Computed values

Within r2SCAN+rVV10, the 151Eu Mössbauer spectrum of RbEu2Cl6 [P-31m, trigonal] is found to have a Eu isomer shift relative to EuF3 of -6.0 mm/s.